| compound | space group | system | method | result |
|---|---|---|---|---|
| Ca2Rh4InGe3 | P-4m2 | - | r2SCAN | plasma frequency 3.85 eV; rms Fermi velocity 4.96 ×10⁵ m/s; resistivity times mean free path 17.8 ×10⁻¹⁶ Ω m²; lowest plasma frequency 3.27 eV; highest plasma frequency 4.11 eV; resistivity times mean free path along best axis 15.1 ×10⁻¹⁶ Ω m² |
| KTlRuO4 | P-1, No. 2 | - | r²SCAN+rVV10 | distance to the next valence band of its spin 0.14 eV |
| Mn6Co5Rh | Immm, No. 71 | - | r2SCAN | mean Bader basin volume (Mn) 10.5 Å³; mean Bader basin volume (Co) 12.6 Å³; mean Bader basin volume (Rh) 16.7 Å³ |
| MgGa2Bi | P4/mmm, No. 123 | - | r2SCAN | electrons per atom (filled shells, Bi 6p) 3.6; band centre from the Fermi level (filled shells, Bi 6p) -3.11 eV |
| K3PaPu2Se6 | C2/m, No. 12 | - | r²SCAN+rVV10 | spin polarisation of current 100 % |
| Rb2UPo3 | C2/m, No. 12 | - | r²SCAN+rVV10 | sizes of spin moments (with spin-orbit coupling, U) 2.27 μB |
| C8H9NO5S | P-1 | - | r²SCAN+rVV10 | formation energy -0.5 eV per atom |
| SrFeIrO5 | P-1, No. 2 | Ir-193 Mossbauer data | r2SCAN | mean isomer shift against Ir metal -0.18 mm/s |
| Na2ClF | P4/nmm, No. 129 | - | r2SCAN | volume 18 Å³ per atom |
| Ba2CaGa2As4 | C2/m | - | r²SCAN+rVV10 shifted to the HSE06 gap | refractive index at 589 nm (at 13° from c) 3.61; refractive index at 589 nm (along b) 3.68; refractive index at 589 nm (at 33° from a) 3.95 |
| KLi6IrO6 | R-3m, No. 166 | Ir-193 Mossbauer data | r2SCAN | isomer shift against Ir metal (Ir) -0.11 mm/s |
| Pd5Ag2Sn | I4/mmm, No. 139 | - | r2SCAN | states at the Fermi level per eV per atom of its element (Pd 4d) 0.12; states at the Fermi level per eV per atom of its element (Ag 4d) 0.029; states at the Fermi level per eV per atom of its element (Sn 5s) 0.096; states at the Fermi level per eV per atom of its element (Sn 5p) 0.20 |
| La2Cu3Sn | Fmmm, No. 69 | Sn-119 Mossbauer data | r2SCAN | isomer shift against CaSnO3 or SnO2 (Sn) 1.81 mm/s; quadrupole splitting (Sn) 0.22 mm/s; field gradient Vzz (Sn) -2.65 ×10²¹ V/m²; field gradient's asymmetry (Sn) 0.22 |
| VAl14 | P42/mnm | - | r2SCAN | formation energy 0.0 eV per atom |
| Hf3TiN | C2/m | - | r2SCAN | formation energy -0.8 eV per atom |
| Tl2TiF6 | P-3m1, No. 164 | - | r2SCAN | bulk modulus 35 GPa |